Simulation summary

We ran rev-vdW-DF2 on r²SCAN+rVV10 geometries on one Mn atom on free-standing monolayer 1H-WSe2 with O in place of one Se of the upper face (remark: not checked against measurements; assumes that the spin changes freely) and found that its crossing barrier from the upper face to the lower face, with the landed adatom as initial state is 1.33 eV and its permeation barrier through the sheet from the lower side, relative to the adsorption site where the atom lands is 0.71 eV.
When AuCu3-type LuPd3 (r2SCAN-relaxed structure) is calculated with DFT-r2SCAN, the ρ₀λ figure of merit in the constant-mean-free-path approximation is 13.5 ×10⁻¹⁶ Ω m².
We ran transition-state theory on ωB97M-V//r²SCAN+rVV10 on the reaction Si2H6(g) + H* → Si2H5* + H2(g) (exchange with a surface group; the molecule's Si atom gives one of its own H atoms to the leaving group, and takes the surface's) at a surface Si atom on H-covered Si(110) (1.25 nm² cell) (remark: not checked against measurements) and found that its log10(rate/s⁻¹) per free site from the gas at 1 Torr, 400 °C is -10.5, its log10(rate/s⁻¹) per free site from the gas at 1 Torr, 600 °C is -7.1, its log10(rate/s⁻¹) per free site from the gas at 1 Torr, 800 °C is -5.0, its log10(rate/s⁻¹) per free site from the gas at 1 Torr, 1000 °C is -3.4, its base-10 logarithm of the rate constant (s⁻¹) at 400 °C, with the adsorbed state as the initial state is -2.7 and its base-10 logarithm of the rate constant (s⁻¹) at 600 °C, with the adsorbed state as the initial state is 1.0.
When one Xe atom in fluorosilicate glass (SiOF) with 7% F (modelled as Si36F8O68) (at one cell's bottleneck, in a ring of 7 Si and 7 O atoms, centred 2.47 Å from the nearest atom of the undisturbed glass, closest contact Xe to O 2.94 Å) is calculated with PBE0-D3(BJ) on r²SCAN+rVV10 geometries (remark: not checked against measurements; the glass is a bond-switching model), the percolation barrier for permeation through the glass, measured from the free gas is 1.28 eV and the Ea for diffusion (highest transition state on the easiest route through the glass vs. the most stable site) is 1.63 eV.
When the reaction Ta(N(CH3)2)2* + H* → Ta(N(CH3)2)* + HN(CH3)2* on Al-terminated Al3Ta(110) is calculated with r²SCAN+rVV10//rev-vdW-DF2 (remark: the same calculation in rev-vdW-DF2 missed its lab check; the saddle is only one stage's, and another may be higher; DFT didn't follow the whole path), the transition-state energy relative to the separately adsorbed reactants is 1.26 eV.
When As on Ge's site next to F on O's site in rutile GeO2 (space group P42/mnm) (in its lowest form at each charge) is calculated with DFT-r2SCAN (remark: not checked against measurements), the relaxation volume of the defect with charge 0 is 10.9 Å³, the formation energy sensitivity to equibiaxial tensile strain in the (001) plane for the defect with charge 0, ∂E_form/∂ε is -180 meV/% and the slope of defect formation energy vs. axial tensile strain, uniaxial stress in the [100] direction, q = 0 is -48 meV/%.
We ran r²SCAN+rVV10 on the etch step (*Ge)2(*GeH)GeH + NH3(g) → (*Ge)2GeH(NH2) + *GeH2 (NH3 breaking the Ge-Ge dimer bond) on Ge(100)-(2×1), with one H on each dimer atom (1.28 nm² cell) (remark: this method missed its lab check on barriers) and found that its E_act (adsorbed reactants → TS) is 1.04 eV, its energy of the transition state with respect to the infinitely separated reactants is 0.81 eV, its reverse barrier height is 0.47 eV and its overall activation barrier ΔE‡ (largest uphill difference between any state and a subsequent one) is 1.04 eV.
When EtSH adsorbed on fluorinated bixbyite In2O3(111), with 3.4 bridging F per nm² (adsorbed without dissociation, 0.56/nm²) is calculated with r²SCAN+rVV10, the shortest bond from adsorbate S to surface In is 2.69 Å, the d_min(H···F) for S-H···F hydrogen bonds donated by the adsorbate is 1.78 Å, the maximum adsorption-induced S–H bond length change is 0.023 Å and the maximum adsorption-induced S–C bond length change is 0.013 Å.
We ran PBE0-D3(BJ)//ωB97X-D3(BJ) on gaseous NbFCl2 (name: dichlorofluoroniobium) (remark: the singlet is spin-contaminated, so the true gap may differ much) and found that its singlet–triplet splitting ΔEST (singlet minus triplet, no ZPE) is 0.24 eV.
When nitrogen vacancy (V_N) in the vicinity of the Al2O3/Al0.25Ga0.75N(0001) interface (6.1 Å into the Al0.25Ga0.75N from interface 2 (N-face (000-1) Al0.25Ga0.75N against Al2O3), site bonded to 1 Al + 3 Ga) is calculated with DFT-r2SCAN (remark: one site in one model; shallow levels aren't counted), the q(EF = E_VBM), Al0.25Ga0.75N is 3 e and the q (EF at Al0.25Ga0.75N CBM) is 0.00 e.
We ran harmonic transition-state theory on optB88-vdW//rev-vdW-DF2 on the reaction MoCp(CO)* → Mo(Cp)* + CO* on Mo(110) (remark: the same calculation in rev-vdW-DF2 missed its lab check on barriers; close to its periodic image, so may depend on the cell's size) and found that its log10 of the forward rate coefficient in s⁻¹ at 200 °C is 3.8, its log10 of the forward rate coefficient in s⁻¹ at 300 °C is 5.7 and its log10 of the forward rate coefficient in s⁻¹ at 400 °C is 7.0.
When the reaction C2H5* → CH3CH* + H* on Al/Ni-terminated NiAl(110) is calculated with optB88-vdW//rev-vdW-DF2 (remark: not checked against measurements), the energy change of the surface reaction, each species adsorbed on its own is 0.50 eV.
We ran LAK on r²SCAN geometries on an H atom (neighbours Zn at 1.82 Å (which has 4 O), In at 1.90 Å (5 O); nearest O at 2.48 and 2.49 Å) at interstitial H (charge -1; as H on metal; nearest metals Zn at 1.8 Å, In at 1.9 Å, Zn at 2.8 Å, Ga at 3.0 Å and Zn at 3.2 Å) in amorphous InGaZnO_x (In/Ga/Zn molar ratio 1/2/1) (remark: such values missed their lab check, which had only other elements; a learned potential made the glass; usually not the lowest form at this charge; includes a lasting rearrangement of the glass) and found that its ²H quadrupole coupling C_Q (eQV_zz/h) is 0.032 MHz and its electric-field-gradient (EFG) asymmetry η is 0.80.
When a free-standing 1.3 nm diameter [100] nanowire of Al3Sc (space group Pm-3m) (32 atoms per repeat, as Al24Sc8, 300 K, current along the wire, by projection on atomic spheres) is calculated with DFT-r2SCAN, the fraction of the ballistic conductance carried by undercoordinated atoms is 69.0 %.
We ran PBE0-D3(BJ)//ωB97X-D3(BJ) on the gas-phase dissociative ionization e⁻ + SiCl2(CO) → SiCl2 + CO⁺ + 2 e⁻ (remark: not checked against measurements) and found that its 0 K thermochemical limit for the reaction is 14.09 eV.
We ran r²SCAN ΔSCF on r²SCAN+rVV10 geometries on an N atom (in C8H25N4Ti, which has no bond to the surface; bonded to 2 C and Ti; one of 3 alike) of reacted Ti(NMe2)4 (turned into C8H25N4Ti (with H from the slab, with no bond to the surface)) on H_fcc/Ru(0001) at θ_H = 1 (0.99 nm⁻² coverage) (remark: not checked against measurements; other products may be lower; the hole is probably overscreened in this small cell; a charge-transfer final state, so the main line may lie higher) and found that its ΔEB(N 1s) vs. gas-phase Ti[N(CH3)2]4 (N bonded to 2 C and Ti) after adding Φ of the adsorbate-free surface to the Fermi-referenced EB is 1.25 eV and its final-state (screening) part of the N 1s shift (relative to N bonded to 2 C and Ti in gaseous Ti(NMe2)4, after adding the adsorbate-free surface's work function) is -1.71 eV.
We ran r²SCAN on HSE06 geometries on the magnesium–oxygen complex (Mg_Si–O_N) in beta-N4Si3 (charge +1, spin 1, on the N site with 3 Si at a mean 1.74 Å, about C1 symmetry, nucleus: N with 2 Si at 1.74 Å and 1 Mg at 1.97 Å, with the most spin) (remark: in a test radical the isotropic part was over 25% off the all-electron value) and found that its ¹⁴N isotropic hyperfine coupling constant is 21.2 MHz and its ¹⁴N anisotropic hyperfine constant b (A∥ = a + 2b) is 16.7 MHz.
When the reaction Si(nPr)(OMe)3 → Si(nPr)(OMe)2* + OMe* (Si(nPr)(OMe)3 = trimethoxy(propyl)silane) on OH-terminated amorphous Ta2O5 (4.7 OH nm⁻²) (surface cell area 1.27 nm²) is calculated with optB88-vdW//r²SCAN+rVV10 (remark: not checked against measurements; one patch of a glass that a learned potential made; the slab has a lower form), the reaction energy from the separated reactants to the adsorbed products, with the surface annealed is -1.66 eV.
When BaCu2P4 (space group Fddd) (r²SCAN geometry, a < b < c setting) is calculated with PBEsol + Boltzmann transport with a constant mean free path (remark: not checked against measurements), the transverse ordinary magnetoresistance Δρ/ρ0 (three-axis mean, B × mean free path = 100 T·nm) is 2.0 %, the transverse ordinary magnetoresistance Δρ/ρ0 (three-axis mean, B × mean free path = 1000 T·nm) is 78 %, the three-axis-averaged longitudinal orbital magnetoresistance at Bλ = 100 T·nm is 0.62 % and the three-axis-averaged longitudinal orbital magnetoresistance at Bλ = 1000 T·nm is 13 %.
We ran r²SCAN molecular dynamics on the recoil ejection of Cl from the surface of clean Cu(111) surface after addition of 6.1 Cl/nm² (outermost Cl atom with 3 Cl-Cu bonds to the surface, recoil along the outward surface normal, 0.66 nm² cell, 0 K) (remark: not checked against measurements) and found that its outward E_kin of Cl after escape (estimate for 3.812 eV recoil) is 0.16 eV and its outward E_kin of Cl after escape (estimate for 5.173 eV recoil) is 1.56 eV.
We ran rev-vdW-DF2 on ZnCl2 on Ni(111) (remark: this method missed its lab check on binding energies; some starts fell apart, so it may be short-lived) and found that its Gibbs adsorption energy within the harmonic approximation at 200 °C and 10 Pa is -0.55 eV, its Gibbs adsorption energy within the harmonic approximation at 300 °C and 10 Pa is -0.32 eV and its Gibbs adsorption energy within the harmonic approximation at 400 °C and 10 Pa is -0.09 eV.
When the gas-phase reaction CH3Br → CH2Br + H is calculated with r²SCAN-D4//PBE0-D3(BJ), the bond dissociation enthalpy at 298 K is 399.3 kJ mol⁻¹.
When the MoO2Cl2* + Si* -> MoO2Cl* + SiCl* step on the Si-terminated tetragonal MoSi2(112) slab is calculated with optB88-vdW//rev-vdW-DF2 (remark: the same calculation in rev-vdW-DF2 missed its lab check; the surface itself rearranges), the transition-state energy relative to the separately adsorbed reactants is 0.65 eV.
We ran DFT-r2SCAN on an O atom (bonded to 4 In at 2.10 to 2.30 Å) in amorphous InGaZnO_x (In/Ga/Zn molar ratio 3/1/2) (sample 2, generated by quenching, no defect introduced) (remark: such values missed their lab check; a learned potential made the glass) and found that its ¹⁷O NMR quadrupolar coupling parameter C_Q is 1.55 MHz and its electric-field-gradient (EFG) asymmetry η is 0.48.